Relaxed structures from a DFT study of N on Te's site at the Te core of the 30° Shockley partial in CdTe (F-43m)

They can include metastable forms and reference structures, such as a clean host or a free molecule. Learned potentials proposed many of the starting structures, and made any amorphous part.

The defect in the dipole's cell (Cd288NTe287, charge +2, net moment 1 μB), relaxed in r2SCAN:
576
Lattice="24.8616 -22.7179 1.0841 23.4425 22.7179 -1.3517 0 0 18.5481" pbc="T T T"
Cd 33.157 11.893 -0.666
Cd 17.086 11.769 -0.556
Te 27.88 7.084 -0.456
Cd 22.483 7.999 -0.453
Cd 30.537 8.06 -0.527
Te 22.475 10.841 -0.486
Te 30.509 10.888 -0.546
Cd 25.152 11.799 -0.482
Te 17.134 14.629 -0.549
Cd 19.829 15.566 -0.466
Cd 27.844 15.616 -0.488
Cd 27.953 4.253 -0.365
Te 25.173 14.637 -0.449
Te 19.911 18.417 -0.376
Te 27.899 18.446 -0.399
Cd 22.611 19.386 -0.354
Cd 33.475 0.512 -0.151
Cd 31.096 -3.352 0.09
Te 36.63 -4.198 0.196
Te 17.764 -8.048 0.333
Cd 36.605 -7.083 0.315
Cd 14.982 -3.285 0.295
Cd 12.379 -7.118 0.599
Cd 39.345 -3.376 0.611
Te 9.691 -7.999 0.718
Te 12.358 -4.305 0.698
Cd 7.126 -3.277 0.873
Te 39.613 -0.499 0.932
Te 47.69 -0.49 0.864
Te 7.288 -0.444 0.913
Cd 45.026 0.46 0.928
Cd 4.621 0.456 1.093
Te 4.889 3.296 1.34
Cd 7.598 4.21 1.273
Cd 39.964 4.371 1.331
Te 7.664 7.066 1.429
Te 39.932 7.176 1.415
Cd 10.359 7.99 1.53
Cd 37.242 0.76 1.571
Te 13.102 3.191 1.6
Te 37.256 3.517 1.644
Cd 34.526 8.135 1.632
Te 34.51 10.951 1.644
Cd 13.069 11.803 1.628
Cd 15.748 4.215 1.744
Te 15.758 7.061 1.717
Te 31.89 7.113 1.789
Cd 18.445 7.995 1.807
Te 18.446 10.844 1.769
Te 26.497 10.857 1.836
Cd 21.131 11.785 1.829
Cd 29.165 11.823 1.781
Te 29.172 14.655 1.822
Te 21.249 3.294 1.914
Cd 31.928 4.29 1.869
Te 23.849 7.07 1.871
Cd 26.522 8.023 1.861
Te 21.164 14.631 1.855
Cd 23.848 15.587 1.872
Cd 26.604 19.395 1.934
Cd 13.601 0.358 1.994
Te 29.298 3.287 1.963
Cd 23.925 4.235 1.956
Te 23.919 18.428 1.967
Te 18.796 -0.496 2.094
Cd 21.46 0.466 2.096
Te 26.85 -0.499 2.161
Te 34.866 -0.497 2.181
Cd 29.506 0.461 2.156
Cd 24.439 -18.46 2.443
Te 24.366 -4.266 2.354
Te 32.495 -4.264 2.425
Cd 18.988 -3.318 2.393
Cd 27.043 -3.335 2.351
Te 21.75 -19.424 2.519
Te 24.488 -15.621 2.529
Cd 27.18 -14.689 2.491
Te 27.188 -11.84 2.515
Cd 29.867 -10.89 2.54
Te 21.777 -8.034 2.527
Te 29.854 -8.04 2.482
Cd 24.457 -7.105 2.467
Cd 32.542 -7.126 2.539
Cd 35.189 -3.366 2.478
Cd 19.179 -14.62 2.63
Te 35.249 -11.866 2.61
Cd 21.825 -10.869 2.563
Te 37.953 -8.044 2.647
Te 16.348 -4.301 2.568
Te 19.141 -11.796 2.674
Cd 16.408 -7.126 2.653
Cd 13.761 -10.886 2.843
Cd 40.653 -7.145 2.849
Te 13.743 -8.067 2.889
Te 40.717 -4.279 2.929
Cd 43.437 -3.36 3.025
Cd 11.077 -3.309 3.043
Cd 8.392 -7.085 3.076
Te 8.41 -4.254 3.188
Te 11.165 -0.488 3.245
Te 43.643 -0.511 3.233
Cd 8.567 0.584 3.238
Cd 41.023 0.51 3.252
Te 3.371 -0.485 3.462
Cd 0.702 0.466 3.486
Te 41.204 3.317 3.632
Te 8.943 3.365 3.654
Cd 38.587 8.107 3.746
Cd 11.69 4.227 3.824
Te 11.702 7.072 3.881
Te 35.893 7.222 3.944
Cd 35.856 4.423 3.975
Cd 14.395 7.989 4.028
Te 14.411 10.851 3.965
Cd 33.165 11.86 3.986
Te 17.215 3.321 4.09
Te 19.817 7.085 4.142
Cd 30.531 8.05 4.113
Te 30.508 10.878 4.096
Cd 17.098 11.782 4.083
Te 17.133 14.638 4.09
Te 33.283 3.322 4.195
Cd 19.9 4.253 4.223
Te 27.874 7.076 4.182
Cd 22.501 8.019 4.186
Te 22.481 10.857 4.152
Cd 25.16 11.808 4.157
Te 25.181 14.647 4.189
Cd 19.828 15.566 4.175
Cd 27.858 15.607 4.152
Te 25.279 3.286 4.291
Cd 27.94 4.245 4.274
Te 19.899 18.416 4.263
Te 27.916 18.447 4.253
Cd 22.595 19.376 4.291
Te 14.946 -0.528 4.432
Te 22.817 -0.493 4.434
Cd 17.534 0.53 4.409
Te 30.863 -0.509 4.492
Cd 25.486 0.457 4.461
Cd 33.48 0.515 4.49
Cd 28.436 -18.458 4.741
Te 20.329 -4.262 4.727
Te 28.417 -4.27 4.681
Cd 23.004 -3.326 4.664
Cd 31.099 -3.349 4.728
Te 25.745 -19.414 4.766
Cd 20.452 -18.441 4.844
Te 28.508 -15.617 4.822
Cd 31.205 -14.697 4.839
Cd 25.844 -10.893 4.831
Te 25.81 -8.049 4.787
Cd 20.42 -7.1 4.842
Cd 28.49 -7.117 4.796
Te 36.632 -4.201 4.832
Te 20.481 -15.61 4.937
Cd 23.166 -14.663 4.852
Te 23.16 -11.825 4.877
Te 31.226 -11.841 4.853
Cd 33.918 -10.917 4.931
Te 33.923 -8.048 4.865
Cd 36.604 -7.086 4.95
Cd 15.033 -3.317 4.887
Cd 17.793 -10.856 4.999
Te 17.743 -8.026 4.99
Te 15.114 -11.793 5.158
Cd 12.406 -7.163 5.227
Cd 39.348 -3.377 5.25
Te 12.419 -4.34 5.301
Te 9.716 -8.033 5.391
Cd 7.14 -3.3 5.541
Te 47.642 -0.499 5.524
Te 39.627 -0.5 5.57
Cd 12.531 0.411 5.587
Cd 44.986 0.464 5.572
Te 7.453 -0.449 5.722
Cd 4.744 0.468 5.782
Te 4.915 3.31 5.979
Cd 7.606 4.261 5.992
Cd 39.966 4.369 5.968
Te 39.933 7.174 6.05
Te 7.674 7.099 6.097
Cd 37.253 0.756 6.207
Te 13.009 3.197 6.152
Cd 10.384 7.978 6.226
Te 37.259 3.514 6.277
Cd 15.713 4.125 6.336
Cd 34.526 8.134 6.277
Te 34.513 10.95 6.305
Cd 13.068 11.812 6.272
Te 15.732 6.995 6.359
Te 31.889 7.112 6.43
Cd 18.411 7.972 6.445
Te 18.435 10.825 6.408
Cd 29.169 11.83 6.421
Cd 31.926 4.289 6.506
Te 23.851 7.069 6.51
Cd 26.524 8.024 6.5
Te 26.501 10.86 6.473
Cd 21.121 11.773 6.47
Te 21.159 14.621 6.493
Te 29.184 14.663 6.465
Cd 23.843 15.579 6.514
Te 21.239 3.286 6.569
Te 29.295 3.286 6.599
Cd 23.919 4.234 6.601
Te 23.914 18.421 6.604
Cd 26.596 19.388 6.586
Te 18.837 -0.533 6.733
Te 26.835 -0.498 6.798
Te 34.874 -0.498 6.818
Cd 21.506 0.457 6.753
Cd 29.494 0.458 6.793
Te 24.369 -4.269 6.984
Cd 27.045 -3.332 6.986
Cd 24.422 -18.454 7.086
Cd 27.172 -14.669 7.142
Te 29.858 -8.053 7.116
Cd 24.458 -7.111 7.104
Te 32.497 -4.266 7.06
Cd 18.981 -3.381 7.063
Cd 35.19 -3.368 7.113
Te 21.737 -19.422 7.158
Te 24.486 -15.617 7.168
Te 27.187 -11.827 7.155
Cd 21.828 -10.873 7.199
Cd 29.877 -10.906 7.17
Te 21.777 -8.037 7.158
Cd 32.543 -7.128 7.17
Cd 19.182 -14.625 7.265
Te 35.255 -11.873 7.265
Te 19.144 -11.8 7.304
Te 37.954 -8.038 7.287
Cd 16.394 -7.077 7.313
Te 16.302 -4.243 7.265
Cd 13.762 -10.875 7.491
Cd 40.655 -7.142 7.491
Te 13.737 -8.053 7.556
Te 40.72 -4.277 7.57
Cd 8.408 -7.075 7.733
Cd 11.173 -3.457 7.678
Cd 43.44 -3.358 7.673
Te 8.455 -4.235 7.85
Te 43.648 -0.511 7.894
Cd 41.027 0.51 7.9
Te 11.649 -0.633 8.047
Te 3.353 -0.49 8.068
Cd 0.688 0.47 8.117
Cd 8.327 0.619 8.202
Te 8.979 3.328 8.343
Te 41.205 3.318 8.271
Cd 38.588 8.103 8.381
Cd 11.764 4.079 8.539
Te 11.714 6.963 8.547
Cd 35.856 4.413 8.61
Te 35.897 7.212 8.58
Te 14.408 10.834 8.599
Cd 33.145 11.866 8.637
Cd 14.38 7.972 8.662
Te 30.495 10.876 8.74
Cd 17.094 11.777 8.721
Te 17.137 14.635 8.728
Te 17.116 3.312 8.766
Te 33.281 3.318 8.83
Te 19.798 7.068 8.777
Te 27.87 7.077 8.823
Cd 22.489 8.002 8.822
Cd 30.528 8.049 8.752
Te 22.475 10.842 8.789
Cd 25.154 11.798 8.793
Te 25.176 14.636 8.826
Cd 19.833 15.569 8.815
Cd 27.849 15.608 8.792
Te 25.282 3.286 8.928
Cd 19.845 4.238 8.859
Cd 27.943 4.247 8.911
Te 19.917 18.419 8.903
Te 27.908 18.439 8.892
Cd 22.618 19.385 8.94
Te 14.28 -0.613 9.004
Cd 17.85 0.652 9.037
Te 22.816 -0.491 9.105
Te 30.859 -0.513 9.124
Cd 25.486 0.458 9.11
Cd 33.476 0.511 9.122
Te 28.416 -4.273 9.315
Cd 23.031 -3.323 9.299
Te 25.743 -19.412 9.397
Cd 28.434 -18.457 9.384
Te 25.811 -8.051 9.425
Cd 28.492 -7.12 9.425
Te 20.362 -4.277 9.368
Cd 31.098 -3.354 9.364
Cd 20.453 -18.442 9.49
Te 28.503 -15.617 9.46
Cd 23.168 -14.664 9.496
Cd 31.195 -14.691 9.508
Te 23.16 -11.826 9.516
Te 31.223 -11.838 9.498
Cd 25.846 -10.896 9.479
Te 33.919 -8.037 9.502
Cd 20.431 -7.118 9.485
Te 36.63 -4.202 9.471
Te 20.482 -15.61 9.575
Cd 17.796 -10.865 9.629
Cd 33.91 -10.9 9.566
Te 17.753 -8.035 9.613
Cd 36.604 -7.086 9.591
Cd 14.846 -3.391 9.586
Te 15.118 -11.798 9.795
Cd 12.366 -7.212 9.906
Cd 39.344 -3.379 9.887
Te 9.668 -8.029 10.075
Te 12.277 -4.398 10.08
Cd 7.146 -3.322 10.214
Te 39.613 -0.502 10.204
Te 47.693 -0.493 10.192
Cd 45.028 0.459 10.223
Cd 4.65 0.436 10.424
Te 7.325 -0.494 10.54
Te 4.9 3.285 10.603
Cd 39.964 4.369 10.606
Cd 7.603 4.194 10.715
Te 7.67 7.053 10.736
Te 39.932 7.174 10.687
Cd 37.242 0.756 10.843
Cd 10.362 7.984 10.837
Te 13.088 3.221 10.946
Te 37.257 3.513 10.916
Cd 34.529 8.123 10.911
Te 34.52 10.938 10.933
Cd 13.069 11.799 10.91
Te 15.758 7.056 11
Te 18.45 10.847 11.046
Cd 15.745 4.212 11.121
Cd 31.927 4.287 11.143
Te 23.844 7.067 11.148
Te 31.89 7.109 11.066
Cd 18.444 8 11.097
Cd 26.516 8.026 11.139
Te 26.497 10.862 11.114
Cd 21.136 11.789 11.108
Cd 29.162 11.84 11.066
Te 21.177 14.635 11.131
Te 29.169 14.673 11.112
Te 21.227 3.284 11.189
Te 29.296 3.285 11.235
Cd 23.91 4.229 11.231
Cd 23.862 15.594 11.155
Te 23.955 18.434 11.244
Cd 26.641 19.423 11.253
Te 18.737 -0.506 11.426
Te 26.842 -0.501 11.437
Cd 21.433 0.452 11.4
Cd 29.5 0.458 11.429
Te 34.866 -0.5 11.454
Cd 13.42 0.418 11.485
Te 24.372 -4.268 11.628
Cd 27.049 -3.336 11.624
Cd 24.44 -18.462 11.735
Cd 24.461 -7.108 11.74
Te 32.495 -4.267 11.699
Cd 18.977 -3.365 11.658
Te 21.75 -19.424 11.797
Te 24.489 -15.622 11.809
Cd 27.182 -14.693 11.8
Te 27.188 -11.844 11.797
Cd 21.828 -10.874 11.839
Cd 29.868 -10.895 11.808
Te 21.782 -8.039 11.803
Te 29.855 -8.045 11.753
Cd 32.542 -7.13 11.813
Te 16.314 -4.269 11.846
Cd 35.188 -3.368 11.751
Cd 19.179 -14.624 11.901
Te 35.25 -11.873 11.889
Te 19.144 -11.8 11.939
Te 37.953 -8.047 11.923
Cd 16.399 -7.103 11.933
Cd 13.769 -10.891 12.136
Cd 40.652 -7.148 12.127
Te 13.749 -8.073 12.205
Te 40.717 -4.282 12.205
Cd 43.437 -3.363 12.304
Cd 8.365 -6.997 12.415
Cd 10.996 -3.274 12.409
Te 43.635 -0.514 12.515
Cd 41.017 0.51 12.528
Te 8.329 -4.17 12.617
Te 10.979 -0.466 12.66
Te 3.453 -0.47 12.816
Cd 0.775 0.459 12.797
Te 41.204 3.316 12.907
Te 8.9 3.212 13.037
Cd 38.591 8.099 13.022
Cd 11.608 4.177 13.199
Cd 35.858 4.413 13.25
Te 11.687 7.034 13.175
Te 35.898 7.211 13.219
Te 14.406 10.835 13.241
Cd 8.283 0.356 13.255
Cd 14.377 7.968 13.313
Cd 33.164 11.872 13.26
Te 17.209 3.312 13.42
Te 19.819 7.086 13.423
Cd 30.532 8.055 13.386
Te 22.496 10.87 13.428
Te 30.509 10.883 13.371
Cd 17.092 11.774 13.361
Cd 25.174 11.843 13.432
Te 17.135 14.632 13.364
Cd 19.83 15.563 13.449
Cd 27.892 15.72 13.43
Te 33.282 3.319 13.467
Cd 27.939 4.247 13.544
Cd 19.896 4.252 13.51
Te 27.874 7.078 13.456
Cd 22.503 8.03 13.464
Te 25.222 14.684 13.465
Te 19.908 18.412 13.535
Te 25.278 3.287 13.559
Cd 22.609 19.369 13.561
Te 22.799 -0.49 13.725
Cd 25.471 0.457 13.734
Te 14.858 -0.517 13.784
Te 30.862 -0.511 13.761
Cd 17.469 0.517 13.791
Cd 33.478 0.512 13.762
Cd 23.005 -3.323 13.933
Te 25.768 -19.417 14.042
Te 20.333 -4.259 13.991
Te 28.417 -4.271 13.954
Cd 31.099 -3.35 14.001
Cd 28.485 -18.52 14.059
Cd 20.452 -18.443 14.122
Te 28.517 -15.66 14.108
Cd 23.164 -14.664 14.131
Cd 31.193 -14.685 14.126
Te 31.221 -11.833 14.128
Cd 25.844 -10.893 14.11
Te 25.81 -8.049 14.062
Te 33.921 -8.049 14.139
Cd 20.425 -7.097 14.117
Cd 28.49 -7.117 14.065
Te 36.63 -4.203 14.106
Te 20.479 -15.611 14.21
Te 23.16 -11.826 14.153
Cd 33.916 -10.918 14.207
Te 17.755 -8.035 14.245
Cd 36.603 -7.088 14.224
Cd 14.991 -3.321 14.193
Cd 17.8 -10.863 14.265
Te 15.125 -11.803 14.44
Cd 12.397 -7.115 14.528
Cd 39.345 -3.378 14.523
Te 12.379 -4.301 14.641
Te 9.719 -8.023 14.674
Te 39.619 -0.501 14.844
Te 47.644 -0.506 14.79
Cd 44.992 0.467 14.843
Te 4.605 -4.164 14.888
Cd 7.155 -2.637 14.874
N 7.259 -0.453 15
Cd 12.422 0.329 15.05
Cd 5.198 0.305 15.072
Cd 39.966 4.364 15.243
Te 4.982 3.212 15.255
Cd 7.622 4.309 15.323
Te 39.936 7.168 15.326
Te 7.675 7.134 15.378
Cd 37.247 0.754 15.483
Te 13.013 3.157 15.458
Cd 10.39 7.984 15.518
Cd 34.529 8.128 15.547
Cd 13.07 11.813 15.547
Te 37.258 3.511 15.555
Te 15.728 6.991 15.636
Te 34.521 10.943 15.567
Cd 15.705 4.117 15.697
Te 31.891 7.112 15.7
Cd 18.405 7.966 15.73
Te 18.437 10.822 15.682
Te 26.504 10.87 15.746
Cd 21.121 11.775 15.743
Cd 29.17 11.846 15.69
Te 29.174 14.679 15.733
Te 21.257 3.297 15.84
Cd 31.927 4.289 15.778
Te 23.857 7.077 15.784
Cd 26.527 8.035 15.773
Te 21.167 14.623 15.766
Cd 23.851 15.587 15.78
Cd 26.611 19.419 15.817
Te 29.296 3.287 15.869
Cd 23.932 4.242 15.875
Te 23.932 18.427 15.874
Cd 21.475 0.471 16.049
Te 18.816 -0.494 16.075
Te 26.839 -0.498 16.062
Te 34.869 -0.499 16.092
Cd 29.497 0.459 16.062
Te 24.366 -4.266 16.256
Te 32.495 -4.264 16.335
Cd 18.979 -3.33 16.312
Cd 27.042 -3.333 16.259
Te 21.745 -19.42 16.432
Cd 24.436 -18.461 16.358
Te 24.486 -15.621 16.442
Cd 27.178 -14.683 16.413
Te 27.185 -11.837 16.428
Cd 29.867 -10.894 16.44
Te 21.778 -8.033 16.434
Te 29.854 -8.043 16.39
Cd 24.457 -7.106 16.376
Cd 32.541 -7.126 16.443
Cd 35.188 -3.368 16.387
Cd 19.182 -14.627 16.538
Te 35.257 -11.868 16.54
Cd 21.828 -10.868 16.474
Te 16.336 -4.282 16.505
Te 19.147 -11.803 16.575
Te 37.955 -8.037 16.56
Cd 16.409 -7.101 16.573
Cd 13.764 -10.87 16.763
Te 13.747 -8.052 16.827
Cd 40.655 -7.142 16.764
Te 40.72 -4.277 16.842
Cd 8.304 0.232 16.795
Cd 43.44 -3.36 16.939
Cd 8.367 -6.989 16.959
Te 8.364 -4.154 17.02
Cd 11.055 -3.254 16.954
Te 3.414 -0.466 17.249
Te 43.64 -0.512 17.157
Cd 41.021 0.51 17.171
Te 11.102 -0.485 17.335
Cd 0.742 0.467 17.346
Te 41.206 3.317 17.547
Te 8.906 3.108 17.555
Cd 38.589 8.1 17.654
Cd 11.619 4.003 17.777
Te 11.7 6.919 17.817
Cd 35.855 4.414 17.885
Te 35.896 7.213 17.855
Cd 14.355 7.953 17.933
Te 14.401 10.822 17.871
Te 17.162 3.245 18.031
Te 19.801 7.051 18.048
Te 33.28 3.32 18.104
Cd 19.839 4.207 18.133
Te 14.681 -0.585 18.177
Te 25.295 3.291 18.2
Cd 17.325 0.405 18.337
Te 22.84 -0.492 18.363
Te 30.859 -0.512 18.396
Cd 25.503 0.462 18.377
Cd 28.471 -18.507 18.615
Te 20.348 -4.263 18.632
Te 28.413 -4.27 18.59
Cd 23.015 -3.326 18.572
Te 25.758 -19.415 18.667
Te 28.507 -15.65 18.721
Cd 25.844 -10.891 18.747
Te 25.807 -8.047 18.699
Cd 28.488 -7.117 18.702
Cd 20.454 -18.44 18.76
Cd 23.166 -14.662 18.765
Cd 31.175 -14.66 18.771
Te 23.159 -11.823 18.79
Te 31.215 -11.813 18.77
Cd 33.909 -10.893 18.837
Te 33.919 -8.03 18.775
Cd 20.43 -7.096 18.755
Te 20.48 -15.608 18.851
Cd 17.802 -10.873 18.902
Te 15.122 -11.802 19.064
